Computed values

1. C2/m β-Ga2O3 as a free-standing (-201) film of 6 cation layers, indexed using lattice parameters 12.2, 3.0 and 5.8 Å, 2×1 simulation cell, 4 H2O per 45 Å² added to each of the two surfaces: r²SCAN+rVV10 (remark: not checked against measurements) Δd_1,2/d_bulk (cation layers counted from the surface, average of both surfaces) 2.2 %, Δd_2,3/d_bulk (cation layers counted from the surface, average of both surfaces) -1.0 %, Δd_3,4/d_bulk (cation layers counted from the surface, average of both surfaces) 0.9 %
2. a 2-atom Pt cluster on bare monoclinic HfO2(-111), lowest form found, unreacted with the surface: PBEsol (remark: the same calculation in r2SCAN+rVV10 missed its lab check; a lower structure may have been missed; the program warned about an electronic state) binding energy per atom relative to free atoms (positive = bound) 3.98 eV
3. Rh5Ti3 (Pbam, #55), r²SCAN geometry, c < a < b setting: PBEsol areal ballistic conductance for transport normal to the (111) plane 0.395 ×10¹⁵ S/m²
4. non-polar orthorhombic (Pbcn) HfO2 with Zr on 50% of the cation sites, with the dopants filling adjacent cation planes in turn, normal to the polar phase's a axis, σ = 0, Hf16Zr16O64 supercell: LDA shortest pseudocubic lattice parameter 4.941 Å, intermediate axis length of the pseudocubic unit cell 5.136 Å, long-axis lattice parameter of the pseudocubic cell 5.594 Å
5. isolated neutral Ar–V diatomic system, lowest-energy state found, with respect to the isolated atoms: scalar-relativistic CCSD(T) (remark: not checked against measurements) potential energy of interaction with the atoms 0.2 Å apart 7989.7 eV, potential energy of interaction with the atoms 0.25 Å apart 5101.1 eV, potential energy of interaction with the atoms 0.3 Å apart 3351.2 eV, potential energy of interaction with the atoms 0.35 Å apart 2292.3 eV, potential energy of interaction with the atoms 0.4 Å apart 1617.8 eV, potential energy of interaction with the atoms 0.45 Å apart 1171.3 eV
6. α-cristobalite SiO2(101) with 4.9 Q³ silanols/nm², surface O atom (bonded to H and Si, and to In of the adsorbate; donating an H bond to O; 0.1 Å below the adsorbate-free surface's top heavy atom) beside intact adsorbed InCl3, coverage 0.61 × 10¹⁴ cm⁻²: r²SCAN on r²SCAN+rVV10 geometries ground-state Bader charge of O -1.48 e, final-state Bader charge of O, including the core-hole charge -0.93 e
7. reaction chain-C6* → CCCC* + C2* on Si-terminated C54-TiSi2(111), chain-C6: a chain of bare carbon atoms: r²SCAN+rVV10//rev-vdW-DF2 (remark: the same calculation in rev-vdW-DF2 missed its lab check; the surface itself rearranges) intrinsic activation energy of the surface step, from the adsorbed reactant 1.02 eV
8. gas-phase reaction Zr(OtBu)4 + H2O → Zr(OH)(OtBu)3 + tBuOH: transition-state theory on r²SCAN-D4//PBE0-D3(BJ) (remark: not checked against measurements; the saddle lies below the separated products; the reactants first form a complex; the barrier from the reactants' complex may be much higher) base-10 logarithm of the per-molecule reaction rate in s⁻¹ at 200 °C and p(co-reactant) = 100 Pa 1.8, base-10 logarithm of the per-molecule reaction rate in s⁻¹ at 300 °C and p(co-reactant) = 100 Pa 1.5, base-10 logarithm of the per-molecule reaction rate in s⁻¹ at 400 °C and p(co-reactant) = 100 Pa 1.3
9. gas-phase reaction NbCl5 + SiH4 → NbHCl4 + SiH3Cl: transition-state theory on r²SCAN-D4//PBE0-D3(BJ) (remark: not checked against measurements) base-10 logarithm of the per-molecule reaction rate in s⁻¹ at 200 °C and p(co-reactant) = 100 Pa -5.1, base-10 logarithm of the per-molecule reaction rate in s⁻¹ at 300 °C and p(co-reactant) = 100 Pa -3.7, base-10 logarithm of the per-molecule reaction rate in s⁻¹ at 400 °C and p(co-reactant) = 100 Pa -2.7
10. a free-standing (100) film of 8 cation layers cut from tetragonal (P42/nmc) ZrO2, indexed on a 3.6 × 3.6 × 5.2 Å cell, with 5 H2O taken up on each face per 37 Å² cell: PBEsol on r²SCAN+rVV10 geometries (remark: not checked against measurements) energy with respect to the bulk monoclinic (P21/c) phase and isolated H2O at 0 K -179.1 meV per cation, E(parent bulk) − E(monoclinic P21/c bulk) 78.7 meV per cation
11. amorphous oxide of Ga and Zn in the atomic ratio 5:1, O atom (bonded to 2 Ga and 1 Zn; 3.32 Å from the defect) at an O vacancy (charge +2; the missing O was bonded to 1 Ga and 2 Zn; nearest metals Ga at 2.3 Å, Zn at 2.9 Å, Ga at 2.9 Å, Zn at 2.9 Å and Ga at 3.3 Å): HSE06 on r²SCAN geometries (remark: such values missed their lab check; a learned potential made the glass) ¹⁷O QCC (C_Q) 5.73 MHz
12. a shorted capacitor of tetragonal (P4mm) PbTiO3 (001) between Pt(001) electrodes, 17 cation planes thick, ending in TiO2, at -2% biaxial strain, fcc Pt strained to fit the film, abrupt single-domain model: r²SCAN+rVV10 (remark: the same calculation in HSE06 missed its lab check) φBn at the interface where P points from the electrode into the film 1.24 eV, electron barrier height for polarization directed toward the interface 1.46 eV, hole barrier Φh at the interface with negative bound polarization charge 0.86 eV, Φp (P pointing toward the interface) 0.64 eV
13. amorphous Al2O3 on the (11-20) surface of ZnO, O atom (bonded to 2 Al at 1.77 to 1.85 Å and 1 Zn at 2.09 Å; 0.8 Å into the amorphous Al2O3 from the interface) in a stack: HSE06 ΔSCF (remark: atoms' shifts narrowly missed their lab check; one small model of the interface; includes this model's interface dipole) EB − ⟨EB⟩ for O 1s (average taken inside the ZnO) 0.30 eV
14. cyclo[CH(O)CHCHCHCH]* → C5H5* + O* on the Ir(211) surface: harmonic transition-state theory on RPBE//rev-vdW-DF2 200 °C forward rate constant, log10(k/s⁻¹) -1.6, 300 °C forward rate constant, log10(k/s⁻¹) 1.0, 400 °C forward rate constant, log10(k/s⁻¹) 2.8, log10 of the backward rate constant in site⁻¹ s⁻¹ at 300 °C and unit coverages -7.8
15. diamond cubic silicon (Fd-3m, #227), Ca at an interstitial site (Ca_{i}), charge +1, spin 1/2, about C3v symmetry, nucleus: Si with 4 Si at 2.34 to 2.49 Å and 1 Ca at 2.81 Å, 2.81 Å from the atom with the most spin, mean of 3 alike: r²SCAN on HSE06 geometries (remark: probably depends on the cell's size) N↑ − N↓ in the atom's Voronoi cell 0.022 electrons
16. c-[CH(O)CHCHCHCHCH]* + O* → c-[CCHCH(O)CHCHCH]* + OH* on Rh(211): r²SCAN+rVV10//rev-vdW-DF2 (remark: not checked against measurements; the slab's lower magnetic state isn't used) ΔE_rxn (species adsorbed separately) 0.04 eV
17. product complex of the gas-phase reaction Hf(CH3O)3Cp + HOSiH2OSiH2OH → Hf(OSiH2OSiH2OH)(CH3O)2Cp + CH3OH, singlet; path: direct proton transfer from the second OH; second reactant: a molecular model of a pair of neighbouring silanols; surface modeled: silica: ωB97X-D3(BJ) hafnium–oxygen distance for the bond that the reaction forms 2.00 Å, Mayer bond order (MBO) of the Hf–O bond created during the reaction 0.88, H-O distance, shorter of the reaction's new bonds 0.98 Å, Mayer bond order (MBO) of the shorter H–O bond made in the reaction 0.91, H-O distance, longer of the reaction's new bonds 1.00 Å, MBO of the longer H–O bond formed by the reaction 0.84
18. cubic diamond (carbon), Co on a lattice site (Co_{C}), q = +1, n_def = 1 × 10²⁰ cm⁻³, no scattering by free carriers: PBEsol (partly with r²SCAN force constants) + T-matrix and Boltzmann transport (remark: the same calculation in r2SCAN missed its lab check on dopants that give free carriers; from a small supercell, whose images affect the defect strongly) average phonon-defect scattering rate at 4 THz 1.5 ns⁻¹, average phonon-defect scattering rate at 6 THz 27 ns⁻¹, average phonon-defect scattering rate at 8 THz 670 ns⁻¹, average phonon-defect scattering rate at 12 THz 55 ns⁻¹, average phonon-defect scattering rate at 16 THz 98 ns⁻¹, average phonon-defect scattering rate at 24 THz 100 ns⁻¹
19. otherwise clean Si(001)-2×1, with one P atom just under the site, reaction H* + H* → H2(g) (recombinative desorption) at neighbouring atoms of two dimers in one row (Si-H and Si-H), 2.36 nm² cell: HSE06-D3(BJ)//r²SCAN+rVV10 (remark: not checked against measurements; a bare dimer is flat rather than buckled in some state; includes a rearrangement after desorption; its electronic state is in doubt) E_des (product) -0.19 eV
20. β-phase Si3N4 (0001) surface functionalized with OH at 6.0 groups/nm² and NH at 6.0 groups/nm², etch step (*N)2(*NH)SiF + HF(g) + NH3(g) → (*N)(*NH)SiF2 + *NH + NH3(g) (HF breaking the Si-N back bond (to *N), with NH3 as the proton's relay), 1.50 nm² slab model: transition-state theory on HSE06-D3(BJ)//r²SCAN+rVV10 with a CCSD(T) cluster correction (remark: r2SCAN+rVV10 missed its lab check on barriers; the products lie above the transition state; the surface is metastable, as it has a lower form) common logarithm of the rate coefficient in s⁻¹ for crossing the barrier from the adsorbed state at 25 °C -6.7, common logarithm of the rate coefficient in s⁻¹ for crossing the barrier from the adsorbed state at 250 °C 1.5, common logarithm of the rate coefficient in s⁻¹ for crossing the barrier from the adsorbed state at 600 °C 6.0
21. B3 aluminum arsenide, H at an interstitial site (H_{i}), +1 charge state, excluding phonon scattering by free carriers: r²SCAN + T-matrix and Boltzmann transport (remark: this method missed its lab check on dopants that give free carriers; the defect's scattering is probably a little low; rough, as an atom is too loosely held to be harmonic) kL (300 K, defect conc. 1e17 cm⁻³) 100 W/(m·K), kL (300 K, defect conc. 1e18 cm⁻³) 96.1 W/(m·K), κL at 300 K with 1 × 10¹⁹ defects/cm³ 75.5 W/(m·K), κph (T = 300 K, N_def = 1 × 10²⁰ cm⁻³) 35.2 W/(m·K), κph (T = 300 K, n_def = 1 × 10²¹ cm⁻³) 11.5 W/(m·K)
22. an adatom of Bi on free-standing monolayer InSe: dielectric-dependent range-separated hybrid r²SCAN (remark: the same atoms are lower as another defect; such values missed their lab check) trap level Et − Ev (0/-1) 3.30 eV, trap depth Ec − Et (0/-1) -0.13 eV, ε(0/-1) vs. vacuum -3.64 eV
23. bare Ru(0001), reaction aniline → C6H6N* + H* (by C-H scission), 1.01 nm² cell, gas at 10 Pa: transition-state theory on rev-vdW-DF2//r²SCAN+rVV10 (remark: this method missed its lab check on sticking probabilities) common logarithm of the forward reaction rate coefficient (per second, from the adsorbed state) at 250 °C 5.7
24. bare Mo(110) surface, ordered monolayer of the thiol C4H10S (R-SH → RS* + ½ H2, R = butyl), surface density 4.09 molecules per nm², 2 in each cell: r²SCAN+rVV10 on rev-vdW-DF2 geometries (remark: not checked against measurements) reaction energy per molecule relative to the uncoated surface and gas-phase molecules (negative = favorable) -2.93 eV, surface work function prior to functionalisation 4.77 eV